Relaxed structures from a DFT study of these cases:
- H2 adsorbed on Si(100)-(2×1), with one H on each dimer atom, carrying the product of Mo(C6H6)2 → Mo(C6H6)* + C6H6
- the reaction Mo(C6H6)* + H2 → Mo(H2)* + C6H6 (with further changes of bonds, with the co-reactant's H-H bond parted) on Si(100)-(2×1), with one H on each dimer atom, carrying the product of Mo(C6H6)2 → Mo(C6H6)* + C6H6

They can include metastable forms and reference structures, such as a clean host or a free molecule. Learned potentials proposed many of the starting structures, and made any amorphous part.

A slab (C6H32MoSi56), relaxed in r2SCAN+rVV10 with the first 32 atoms held:
95
Lattice="10.8715 0 0 0 10.8715 0 0 0 27.5" pbc="T T F"
H 0.806 0.806 6.006
H 6.239 0.804 6
H 1.912 1.912 6.006
H 7.35 1.914 6
H 3.524 3.524 6.006
H 8.957 3.522 6
H 4.63 4.63 6.006
H 10.068 4.632 6
H 0.804 6.239 6
H 6.242 6.242 6.006
H 7.348 7.348 6.006
H 1.914 7.35 6
H 3.522 8.957 6
H 8.959 8.959 6.006
H 4.632 10.068 6
H 10.066 10.066 6.006
Si 0 0 6.928
Si 5.436 0 6.928
Si 2.718 2.718 6.928
Si 8.154 2.718 6.928
Si 0 5.436 6.928
Si 5.436 5.436 6.928
Si 2.718 8.154 6.928
Si 8.154 8.154 6.928
Si 4.077 1.359 8.287
Si 9.513 1.359 8.287
Si 1.359 4.077 8.287
Si 6.795 4.077 8.287
Si 4.077 6.795 8.287
Si 9.513 6.795 8.287
Si 1.359 9.513 8.287
Si 6.795 9.513 8.287
Si 8.127 0.027 9.642
Si 5.46 2.695 9.649
Si 10.861 2.736 9.64
Si 8.161 5.418 9.64
Si 2.698 5.46 9.642
Si 0.023 8.135 9.642
Si 2.742 10.849 9.642
Si 5.415 8.169 9.652
Si 1.372 1.358 10.929
Si 4.078 4.084 10.923
Si 6.775 6.775 10.948
Si 9.51 9.517 10.913
Si 9.502 4.071 11.046
Si 6.794 1.355 11.091
Si 1.37 6.805 11.077
Si 4.085 9.524 11.079
Si 0 0.001 12.235
Si 2.749 2.712 12.248
Si 8.144 8.161 12.224
Si 5.426 5.401 12.291
Si 10.832 5.456 12.424
Si 5.42 0.011 12.502
Si 8.164 2.726 12.465
Si 2.719 8.182 12.48
Si 1.333 3.97 13.64
Si 9.575 1.277 13.719
Si 4.143 6.754 13.748
Si 9.431 6.879 13.701
Si 6.86 9.427 13.726
Si 1.289 9.607 13.733
Si 4.048 1.488 13.778
Si 6.72 4.092 13.752
Si 3.015 5 14.829
Si 2.229 0.53 14.942
Si 0.492 2.2 14.942
Si 7.669 5.91 14.921
Si 10.368 8.658 14.931
Si 8.654 10.354 14.939
Si 5.969 7.622 14.978
Si 5.218 2.983 15.212
H 6.11 2.001 15.934
H 2.566 0.151 16.349
H 0.123 2.627 16.325
H 8.144 5.56 16.293
H 10.736 8.267 16.326
H 8.29 10.728 16.338
H 2.556 5.188 16.405
H 5.618 8.059 16.363
Mo 4.324 4.801 16.78
H 7.006 3.681 17.694
H 6.765 6.151 18.007
H 5.039 2.178 18.069
C 6.072 4.095 18.052
C 4.943 3.24 18.244
C 5.929 5.494 18.204
C 4.691 6.036 18.648
C 3.693 3.774 18.651
H 4.574 7.107 18.74
H 2.841 3.127 18.795
C 3.587 5.177 18.866
H 2.621 5.603 19.101
H 5.748 4.269 21.11
H 5.742 4.143 21.842

A slab (C6H32MoSi56), relaxed in r2SCAN+rVV10 with the first 32 atoms held:
95
Lattice="10.8715 0 0 0 10.8715 0 0 0 27.5" pbc="T T F"
H 0.806 0.806 6.006
H 6.239 0.804 6
H 1.912 1.912 6.006
H 7.35 1.914 6
H 3.524 3.524 6.006
H 8.957 3.522 6
H 4.63 4.63 6.006
H 10.068 4.632 6
H 0.804 6.239 6
H 6.242 6.242 6.006
H 7.348 7.348 6.006
H 1.914 7.35 6
H 3.522 8.957 6
H 8.959 8.959 6.006
H 4.632 10.068 6
H 10.066 10.066 6.006
Si 0 0 6.928
Si 5.436 0 6.928
Si 2.718 2.718 6.928
Si 8.154 2.718 6.928
Si 0 5.436 6.928
Si 5.436 5.436 6.928
Si 2.718 8.154 6.928
Si 8.154 8.154 6.928
Si 4.077 1.359 8.287
Si 9.513 1.359 8.287
Si 1.359 4.077 8.287
Si 6.795 4.077 8.287
Si 4.077 6.795 8.287
Si 9.513 6.795 8.287
Si 1.359 9.513 8.287
Si 6.795 9.513 8.287
Si 8.128 0.027 9.642
Si 5.46 2.695 9.649
Si 10.861 2.735 9.64
Si 8.161 5.418 9.64
Si 2.698 5.461 9.642
Si 0.024 8.135 9.642
Si 2.742 10.848 9.642
Si 5.414 8.169 9.652
Si 1.371 1.357 10.929
Si 4.078 4.085 10.923
Si 6.774 6.775 10.948
Si 9.511 9.517 10.914
Si 9.503 4.071 11.045
Si 6.793 1.354 11.09
Si 1.372 6.807 11.078
Si 4.084 9.523 11.081
Si 0.001 -0.001 12.238
Si 2.749 2.713 12.246
Si 8.143 8.162 12.223
Si 5.426 5.401 12.293
Si 10.833 5.458 12.422
Si 5.419 0.011 12.502
Si 8.164 2.726 12.463
Si 2.719 8.183 12.486
Si 1.333 3.972 13.637
Si 9.574 1.278 13.717
Si 9.432 6.881 13.698
Si 6.858 9.426 13.726
Si 1.289 9.607 13.741
Si 4.048 1.49 13.776
Si 6.721 4.09 13.752
Si 4.145 6.753 13.754
Si 3.02 4.994 14.828
Si 2.226 0.539 14.941
Si 0.489 2.205 14.939
Si 7.674 5.907 14.918
Si 10.362 8.659 14.932
Si 8.651 10.356 14.937
Si 5.975 7.62 14.981
Si 5.218 2.982 15.212
H 6.103 1.995 15.937
H 0.12 2.633 16.322
H 8.153 5.553 16.287
H 10.716 8.267 16.33
H 8.287 10.73 16.337
H 2.563 0.178 16.353
H 2.558 5.176 16.403
H 5.634 8.056 16.368
Mo 4.327 4.803 16.778
H 2.867 7.91 16.944
H 2.559 8.587 16.987
H 6.979 3.619 17.703
H 6.807 6.093 18.003
H 4.967 2.171 18.076
C 6.056 4.059 18.058
C 4.903 3.236 18.249
C 5.954 5.462 18.203
C 4.728 6.042 18.635
C 3.67 3.809 18.656
H 4.641 7.116 18.719
H 2.797 3.187 18.798
C 3.602 5.216 18.864
H 2.648 5.671 19.093

A slab (C6H30MoSi56), relaxed in r2SCAN+rVV10 with the first 32 atoms held:
93
Lattice="10.8715 0 0 0 10.8715 0 0 0 27.5" pbc="T T F"
H 0.806 0.806 6.006
H 6.239 0.804 6
H 1.912 1.912 6.006
H 7.35 1.914 6
H 3.524 3.524 6.006
H 8.957 3.522 6
H 4.63 4.63 6.006
H 10.068 4.632 6
H 0.804 6.239 6
H 6.242 6.242 6.006
H 7.348 7.348 6.006
H 1.914 7.35 6
H 3.522 8.957 6
H 8.959 8.959 6.006
H 4.632 10.068 6
H 10.066 10.066 6.006
Si 0 0 6.928
Si 5.436 0 6.928
Si 2.718 2.718 6.928
Si 8.154 2.718 6.928
Si 0 5.436 6.928
Si 5.436 5.436 6.928
Si 2.718 8.154 6.928
Si 8.154 8.154 6.928
Si 4.077 1.359 8.287
Si 9.513 1.359 8.287
Si 1.359 4.077 8.287
Si 6.795 4.077 8.287
Si 4.077 6.795 8.287
Si 9.513 6.795 8.287
Si 1.359 9.513 8.287
Si 6.795 9.513 8.287
Si 8.129 0.025 9.643
Si 5.462 2.691 9.647
Si 10.862 2.736 9.645
Si 8.166 5.416 9.643
Si 2.693 5.461 9.642
Si 0.019 8.135 9.642
Si 5.418 8.164 9.644
Si 2.738 10.86 9.643
Si 1.375 1.372 10.948
Si 4.075 4.079 10.914
Si 6.783 6.779 10.947
Si 9.51 9.515 10.921
Si 6.799 1.355 11.09
Si 9.506 4.07 11.055
Si 1.355 6.799 11.077
Si 4.084 9.52 11.055
Si 10.87 0.006 12.239
Si 8.149 8.156 12.239
Si 2.761 2.729 12.274
Si 5.426 5.394 12.272
Si 10.832 5.449 12.449
Si 2.705 8.193 12.448
Si 8.166 2.728 12.474
Si 5.426 10.86 12.474
Si 9.588 1.288 13.731
Si 1.363 4 13.689
Si 6.708 4.093 13.749
Si 4.156 6.792 13.686
Si 9.421 6.868 13.731
Si 6.866 9.438 13.73
Si 1.286 9.604 13.73
Si 4.061 1.445 13.75
Si 3.06 5.097 14.834
Si 2.242 0.519 14.938
Si 7.634 5.912 14.939
Si 10.368 8.658 14.937
Si 8.662 10.363 14.943
Si 0.515 2.202 14.957
Si 5.951 7.639 14.956
Si 5.295 2.86 15.184
H 6.266 1.891 15.814
H 2.59 0.127 16.339
H 0.138 2.603 16.346
H 8.025 5.564 16.34
H 5.549 8.017 16.345
H 10.745 8.28 16.333
H 8.297 10.729 16.345
H 2.651 5.517 16.357
Mo 3.945 4.19 16.892
H 4.899 1.506 17.879
H 6.645 3.278 17.868
C 4.648 2.506 18.206
C 5.643 3.516 18.199
H 6.055 5.648 18.448
H 2.523 2.068 18.465
C 3.291 2.827 18.504
C 5.306 4.87 18.494
C 2.986 4.15 18.928
C 3.982 5.159 18.923
H 1.955 4.419 19.117
H 3.699 6.187 19.106

A slab (C6H30MoSi56), relaxed in r2SCAN+rVV10 with the first 32 atoms held:
93
Lattice="10.8715 0 0 0 10.8715 0 0 0 27.5" pbc="T T F"
H 0.806 0.806 6.006
H 6.239 0.804 6
H 1.912 1.912 6.006
H 7.35 1.914 6
H 3.524 3.524 6.006
H 8.957 3.522 6
H 4.63 4.63 6.006
H 10.068 4.632 6
H 0.804 6.239 6
H 6.242 6.242 6.006
H 7.348 7.348 6.006
H 1.914 7.35 6
H 3.522 8.957 6
H 8.959 8.959 6.006
H 4.632 10.068 6
H 10.066 10.066 6.006
Si 0 0 6.928
Si 5.436 0 6.928
Si 2.718 2.718 6.928
Si 8.154 2.718 6.928
Si 0 5.436 6.928
Si 5.436 5.436 6.928
Si 2.718 8.154 6.928
Si 8.154 8.154 6.928
Si 4.077 1.359 8.287
Si 9.513 1.359 8.287
Si 1.359 4.077 8.287
Si 6.795 4.077 8.287
Si 4.077 6.795 8.287
Si 9.513 6.795 8.287
Si 1.359 9.513 8.287
Si 6.795 9.513 8.287
Si 8.127 0.027 9.642
Si 5.459 2.694 9.649
Si 8.176 5.412 9.642
Si 2.694 5.456 9.642
Si 0.019 8.131 9.642
Si 5.418 8.165 9.64
Si 2.736 10.865 9.641
Si 10.857 2.739 9.652
Si 1.379 1.379 10.949
Si 4.07 4.077 10.923
Si 6.796 6.782 10.93
Si 9.509 9.516 10.913
Si 4.083 9.524 11.046
Si 6.799 1.361 11.091
Si 9.502 4.069 11.08
Si 1.349 6.784 11.077
Si 10.864 0.01 12.224
Si 8.153 8.154 12.234
Si 2.754 2.729 12.292
Si 5.441 5.404 12.25
Si 2.699 8.193 12.424
Si 8.142 2.734 12.503
Si 10.843 5.435 12.479
Si 5.428 10.862 12.466
Si 4.183 6.822 13.641
Si 9.598 1.294 13.726
Si 1.4 4.012 13.749
Si 9.419 6.865 13.732
Si 6.877 9.45 13.719
Si 1.275 9.594 13.701
Si 4.063 1.435 13.755
Si 6.665 4.105 13.781
Si 3.153 5.14 14.832
Si 2.244 0.485 14.92
Si 7.624 5.925 14.942
Si 5.955 7.662 14.942
Si 10.368 8.657 14.93
Si 8.672 10.371 14.938
Si 0.531 2.185 14.977
Si 5.171 2.937 15.218
H 6.154 2.045 15.939
H 2.593 0.009 16.292
H 8.004 5.59 16.349
H 5.529 8.033 16.325
H 10.758 8.289 16.326
H 8.298 10.734 16.338
H 0.092 2.536 16.362
H 2.958 5.599 16.406
Mo 3.35 3.831 16.783
H 4.476 1.152 17.696
H 2.004 1.381 17.998
C 4.057 2.083 18.054
H 5.969 3.126 18.081
C 2.656 2.219 18.2
C 4.906 3.215 18.254
C 2.106 3.455 18.641
H 1.034 3.568 18.725
C 4.363 4.46 18.663
H 5.007 5.314 18.818
C 2.959 4.561 18.871
H 2.527 5.525 19.104

A slab (C6H32MoSi56), relaxed in r2SCAN+rVV10 with the first 32 atoms held:
95
Lattice="10.8715 0 0 0 10.8715 0 0 0 27.5" pbc="T T F"
H 0.806 0.806 6.006
H 6.239 0.804 6
H 1.912 1.912 6.006
H 7.35 1.914 6
H 3.524 3.524 6.006
H 8.957 3.522 6
H 4.63 4.63 6.006
H 10.068 4.632 6
H 0.804 6.239 6
H 6.242 6.242 6.006
H 7.348 7.348 6.006
H 1.914 7.35 6
H 3.522 8.957 6
H 8.959 8.959 6.006
H 4.632 10.068 6
H 10.066 10.066 6.006
Si 0 0 6.928
Si 5.436 0 6.928
Si 2.718 2.718 6.928
Si 8.154 2.718 6.928
Si 0 5.436 6.928
Si 5.436 5.436 6.928
Si 2.718 8.154 6.928
Si 8.154 8.154 6.928
Si 4.077 1.359 8.287
Si 9.513 1.359 8.287
Si 1.359 4.077 8.287
Si 6.795 4.077 8.287
Si 4.077 6.795 8.287
Si 9.513 6.795 8.287
Si 1.359 9.513 8.287
Si 6.795 9.513 8.287
Si 8.127 0.027 9.642
Si 5.459 2.694 9.649
Si 8.177 5.412 9.642
Si 2.693 5.457 9.642
Si 0.019 8.131 9.642
Si 5.419 8.164 9.64
Si 2.736 10.865 9.641
Si 10.857 2.74 9.652
Si 1.38 1.38 10.948
Si 4.07 4.077 10.922
Si 6.797 6.783 10.93
Si 9.509 9.515 10.914
Si 4.083 9.522 11.045
Si 6.801 1.361 11.09
Si 9.504 4.07 11.08
Si 1.347 6.783 11.078
Si 10.864 0.012 12.224
Si 5.44 5.404 12.248
Si 8.155 8.153 12.238
Si 2.754 2.729 12.292
Si 2.697 8.192 12.423
Si 8.145 2.735 12.501
Si 10.844 5.435 12.485
Si 5.429 10.861 12.462
Si 4.18 6.82 13.64
Si 9.6 1.296 13.726
Si 9.419 6.865 13.741
Si 6.876 9.452 13.717
Si 1.274 9.595 13.699
Si 4.064 1.433 13.751
Si 1.401 4.01 13.753
Si 6.667 4.105 13.776
Si 3.162 5.132 14.832
Si 2.247 0.482 14.918
Si 7.616 5.927 14.941
Si 5.95 7.665 14.939
Si 10.367 8.664 14.932
Si 8.67 10.374 14.937
Si 0.535 2.182 14.98
Si 5.181 2.929 15.212
H 6.166 2.036 15.928
H 2.599 0.004 16.288
H 5.524 8.034 16.323
H 10.758 8.31 16.33
H 8.295 10.738 16.337
H 0.101 2.526 16.367
H 2.98 5.593 16.408
H 7.978 5.591 16.353
Mo 3.371 3.826 16.783
H 0.248 5.296 16.931
H 10.444 5.605 16.987
H 4.525 1.162 17.7
H 2.052 1.365 18.004
C 4.097 2.088 18.059
H 5.999 3.152 18.081
C 2.696 2.21 18.205
C 4.935 3.23 18.253
C 2.133 3.44 18.643
H 1.059 3.542 18.73
C 4.379 4.471 18.661
H 5.013 5.333 18.808
C 2.973 4.556 18.871
H 2.531 5.516 19.103

A slab (H26MoSi56), relaxed in r2SCAN+rVV10 with the first 32 atoms held:
83
Lattice="10.8715 0 0 0 10.8715 0 0 0 27.5" pbc="T T F"
H 0.806 0.806 6.006
H 6.239 0.804 6
H 1.912 1.912 6.006
H 7.35 1.914 6
H 3.524 3.524 6.006
H 8.957 3.522 6
H 4.63 4.63 6.006
H 10.068 4.632 6
H 0.804 6.239 6
H 6.242 6.242 6.006
H 7.348 7.348 6.006
H 1.914 7.35 6
H 3.522 8.957 6
H 8.959 8.959 6.006
H 4.632 10.068 6
H 10.066 10.066 6.006
Si 0 0 6.928
Si 5.436 0 6.928
Si 2.718 2.718 6.928
Si 8.154 2.718 6.928
Si 0 5.436 6.928
Si 5.436 5.436 6.928
Si 2.718 8.154 6.928
Si 8.154 8.154 6.928
Si 4.077 1.359 8.287
Si 9.513 1.359 8.287
Si 1.359 4.077 8.287
Si 6.795 4.077 8.287
Si 4.077 6.795 8.287
Si 9.513 6.795 8.287
Si 1.359 9.513 8.287
Si 6.795 9.513 8.287
Si 8.127 0.03 9.645
Si 10.867 2.729 9.645
Si 8.178 5.408 9.624
Si 0.025 8.13 9.644
Si 5.411 8.171 9.631
Si 2.734 10.861 9.649
Si 5.452 2.7 9.657
Si 2.697 5.458 9.654
Si 4.081 4.09 10.95
Si 6.803 6.788 10.889
Si 9.523 9.526 10.909
Si 1.387 1.385 10.962
Si 9.506 4.064 11.048
Si 6.778 1.349 11.096
Si 1.349 6.789 11.095
Si 4.068 9.502 11.057
Si 0.009 0.003 12.238
Si 5.458 5.456 12.247
Si 8.144 8.161 12.192
Si 2.742 2.759 12.314
Si 8.185 2.698 12.468
Si 10.815 5.43 12.461
Si 2.703 8.177 12.478
Si 5.398 10.845 12.472
Si 9.573 1.251 13.737
Si 1.318 3.995 13.742
Si 6.766 4.137 13.704
Si 4.121 6.721 13.692
Si 9.396 6.887 13.69
Si 6.854 9.405 13.689
Si 1.269 9.586 13.743
Si 4.013 1.41 13.755
Si 10.343 8.643 14.937
Si 8.625 10.332 14.938
Si 2.203 0.495 14.967
Si 0.472 2.173 14.978
Si 2.823 5.192 15.022
Si 7.679 5.937 15.008
Si 5.91 7.677 15
Si 5.372 2.765 15.118
Mo 5.019 5.056 15.652
H 6.275 1.791 15.809
H 8.241 5.597 16.344
H 5.569 8.242 16.335
H 10.708 8.241 16.326
H 8.239 10.705 16.328
H 2.562 0.111 16.363
H 0.087 2.552 16.368
H 5.96 4.043 16.634
H 4.058 4.159 16.69
H 5.131 5.599 17.24

A slab (C6H30MoSi56), relaxed in r2SCAN+rVV10 with the first 32 atoms held:
93
Lattice="10.8715 0 0 0 10.8715 0 0 0 27.5" pbc="T T F"
H 0.806 0.806 6.006
H 6.239 0.804 6
H 1.912 1.912 6.006
H 7.35 1.914 6
H 3.524 3.524 6.006
H 8.957 3.522 6
H 4.63 4.63 6.006
H 10.068 4.632 6
H 0.804 6.239 6
H 6.242 6.242 6.006
H 7.348 7.348 6.006
H 1.914 7.35 6
H 3.522 8.957 6
H 8.959 8.959 6.006
H 4.632 10.068 6
H 10.066 10.066 6.006
Si 0 0 6.928
Si 5.436 0 6.928
Si 2.718 2.718 6.928
Si 8.154 2.718 6.928
Si 0 5.436 6.928
Si 5.436 5.436 6.928
Si 2.718 8.154 6.928
Si 8.154 8.154 6.928
Si 4.077 1.359 8.287
Si 9.513 1.359 8.287
Si 1.359 4.077 8.287
Si 6.795 4.077 8.287
Si 4.077 6.795 8.287
Si 9.513 6.795 8.287
Si 1.359 9.513 8.287
Si 6.795 9.513 8.287
Si 8.127 0.027 9.642
Si 5.46 2.695 9.649
Si 10.861 2.736 9.64
Si 8.161 5.418 9.641
Si 2.698 5.46 9.642
Si 0.023 8.135 9.642
Si 2.743 10.849 9.642
Si 5.415 8.169 9.652
Si 1.371 1.357 10.928
Si 4.078 4.084 10.923
Si 6.776 6.776 10.948
Si 9.511 9.517 10.913
Si 9.502 4.07 11.046
Si 6.794 1.355 11.091
Si 1.37 6.805 11.077
Si 4.085 9.523 11.079
Si 0 0.001 12.235
Si 2.749 2.712 12.247
Si 8.145 8.161 12.224
Si 5.427 5.4 12.29
Si 10.833 5.455 12.424
Si 5.42 0.011 12.5
Si 8.165 2.726 12.466
Si 2.719 8.182 12.48
Si 1.335 3.97 13.64
Si 9.577 1.278 13.72
Si 4.146 6.755 13.747
Si 9.433 6.879 13.701
Si 6.862 9.43 13.725
Si 1.29 9.607 13.734
Si 4.047 1.487 13.775
Si 6.72 4.092 13.753
Si 3.021 4.999 14.828
Si 2.23 0.53 14.941
Si 0.494 2.2 14.942
Si 7.67 5.91 14.921
Si 10.368 8.658 14.931
Si 8.656 10.355 14.939
Si 5.972 7.625 14.975
Si 5.217 2.98 15.21
H 6.11 1.995 15.927
H 2.568 0.152 16.348
H 0.125 2.628 16.326
H 8.139 5.561 16.295
H 10.735 8.267 16.327
H 8.29 10.729 16.338
H 2.559 5.181 16.403
H 5.619 8.057 16.362
Mo 4.325 4.794 16.781
H 7.001 3.667 17.701
H 5.032 2.159 18.042
H 6.753 6.134 18.025
C 6.065 4.076 18.058
C 4.935 3.218 18.231
C 5.921 5.473 18.223
C 3.683 3.747 18.635
C 4.68 6.009 18.665
H 2.826 3.099 18.753
H 4.558 7.079 18.758
C 3.574 5.147 18.866
H 2.605 5.571 19.093

A slab (H26MoSi56), relaxed in r2SCAN+rVV10 with the first 32 atoms held:
83
Lattice="10.8715 0 0 0 10.8715 0 0 0 27.5" pbc="T T F"
H 0.806 0.806 6.006
H 6.239 0.804 6
H 1.912 1.912 6.006
H 7.35 1.914 6
H 3.524 3.524 6.006
H 8.957 3.522 6
H 4.63 4.63 6.006
H 10.068 4.632 6
H 0.804 6.239 6
H 6.242 6.242 6.006
H 7.348 7.348 6.006
H 1.914 7.35 6
H 3.522 8.957 6
H 8.959 8.959 6.006
H 4.632 10.068 6
H 10.066 10.066 6.006
Si 0 0 6.928
Si 5.436 0 6.928
Si 2.718 2.718 6.928
Si 8.154 2.718 6.928
Si 0 5.436 6.928
Si 5.436 5.436 6.928
Si 2.718 8.154 6.928
Si 8.154 8.154 6.928
Si 4.077 1.359 8.287
Si 9.513 1.359 8.287
Si 1.359 4.077 8.287
Si 6.795 4.077 8.287
Si 4.077 6.795 8.287
Si 9.513 6.795 8.287
Si 1.359 9.513 8.287
Si 6.795 9.513 8.287
Si 8.127 0.03 9.645
Si 10.867 2.728 9.645
Si 8.178 5.408 9.624
Si 0.025 8.13 9.644
Si 5.411 8.17 9.631
Si 2.734 10.861 9.649
Si 5.452 2.7 9.657
Si 2.697 5.458 9.655
Si 6.803 6.788 10.89
Si 9.523 9.526 10.909
Si 1.387 1.386 10.962
Si 4.081 4.09 10.95
Si 9.506 4.064 11.048
Si 6.778 1.349 11.096
Si 1.348 6.788 11.094
Si 4.068 9.501 11.057
Si 0.008 0.004 12.238
Si 5.458 5.456 12.247
Si 8.145 8.161 12.192
Si 2.742 2.76 12.315
Si 8.185 2.698 12.468
Si 10.815 5.43 12.461
Si 2.702 8.176 12.478
Si 5.398 10.845 12.472
Si 9.574 1.251 13.738
Si 1.319 3.996 13.743
Si 6.767 4.138 13.705
Si 4.121 6.722 13.691
Si 9.397 6.887 13.69
Si 6.854 9.405 13.688
Si 1.268 9.587 13.743
Si 4.013 1.41 13.754
Si 10.343 8.643 14.938
Si 8.625 10.332 14.937
Si 2.203 0.495 14.967
Si 0.472 2.174 14.978
Si 2.813 5.202 15.028
Si 7.678 5.939 15.006
Si 5.909 7.677 14.999
Si 5.371 2.764 15.117
Mo 5.012 5.055 15.648
H 6.275 1.791 15.809
H 8.234 5.599 16.345
H 5.57 8.241 16.334
H 10.707 8.242 16.327
H 8.238 10.704 16.328
H 2.563 0.111 16.363
H 0.088 2.552 16.369
H 5.947 4.041 16.637
H 4.039 4.159 16.676
H 5.113 5.597 17.236

A slab (H26MoSi56), relaxed in r2SCAN+rVV10 with the first 32 atoms held:
83
Lattice="10.8715 0 0 0 10.8715 0 0 0 27.5" pbc="T T F"
H 0.806 0.806 6.006
H 6.239 0.804 6
H 1.912 1.912 6.006
H 7.35 1.914 6
H 3.524 3.524 6.006
H 8.957 3.522 6
H 4.63 4.63 6.006
H 10.068 4.632 6
H 0.804 6.239 6
H 6.242 6.242 6.006
H 7.348 7.348 6.006
H 1.914 7.35 6
H 3.522 8.957 6
H 8.959 8.959 6.006
H 4.632 10.068 6
H 10.066 10.066 6.006
Si 0 0 6.928
Si 5.436 0 6.928
Si 2.718 2.718 6.928
Si 8.154 2.718 6.928
Si 0 5.436 6.928
Si 5.436 5.436 6.928
Si 2.718 8.154 6.928
Si 8.154 8.154 6.928
Si 4.077 1.359 8.287
Si 9.513 1.359 8.287
Si 1.359 4.077 8.287
Si 6.795 4.077 8.287
Si 4.077 6.795 8.287
Si 9.513 6.795 8.287
Si 1.359 9.513 8.287
Si 6.795 9.513 8.287
Si 8.134 0.012 9.648
Si 5.459 2.695 9.642
Si 8.191 5.406 9.65
Si 2.674 5.466 9.64
Si 0.016 8.129 9.643
Si 5.42 8.173 9.629
Si 2.736 10.864 9.646
Si 10.865 2.738 9.651
Si 4.053 4.077 10.895
Si 6.799 6.792 10.906
Si 9.512 9.498 10.936
Si 1.375 1.379 10.958
Si 4.074 9.505 11.047
Si 6.801 1.356 11.077
Si 9.545 4.078 11.098
Si 1.33 6.791 11.091
Si 10.863 0.01 12.241
Si 5.384 5.459 12.182
Si 2.749 2.749 12.293
Si 8.164 8.115 12.262
Si 2.683 8.182 12.438
Si 5.429 10.849 12.442
Si 8.189 2.706 12.468
Si 0.017 5.424 12.553
Si 6.687 4.138 13.587
Si 4.021 1.388 13.713
Si 4.083 6.736 13.674
Si 6.891 9.46 13.696
Si 1.267 9.589 13.717
Si 9.604 1.293 13.751
Si 1.495 4.027 13.839
Si 9.432 6.85 13.823
Si 2.227 0.478 14.943
Si 7.486 5.947 14.863
Si 5.835 7.73 14.876
Si 0.538 2.195 14.978
Si 3.352 4.943 15.036
Si 10.366 8.68 14.974
Si 8.659 10.375 14.959
Si 5.44 2.652 15.084
H 6.422 1.586 15.492
Mo 5.503 4.829 15.978
H 2.612 0.082 16.33
H 7.49 5.361 16.341
H 5.477 8.138 16.268
H 0.152 2.528 16.381
H 10.769 8.336 16.37
H 8.265 10.733 16.352
H 5.935 3.47 16.891
H 5.001 5.633 17.572
H 5.152 4.803 17.748
